crystal & symmetry & functional & result \\
\hline
YMg14Sb & Amm2 & DFT (r2SCAN) & cell volume per atom 23.3 Å3/atom \\
CdYCaNaF$_8$ & #119 & DFT (r2SCAN) & Ca NQCC (absolute value) 0.108 MHz; highest Ca NQR frequency 0.023 MHz; V$_{zz}$ at the Y nucleus -1.18 ×10²¹ V/m²; EFG asymmetry parameter η at the Y site 0.00; V$_{zz}$ at the Cd nucleus -0.047 ×10²¹ V/m²; EFG asymmetry parameter η at the Cd site 0.00 \\
C3H8NNaO6S & P21/c & hybrid DFT (HSE06) & theoretical min. direct gap 7.06 eV; theoretical E$_g$ (with SOC) 7.01 eV \\
FeBiO$_3$ & #167 & r2SCAN+U & avg. Bader vol. (Bi) 16.9 Å³; avg. Bader vol. (Fe) 7.3 Å³; avg. Bader vol. (O) 11.9 Å³ \\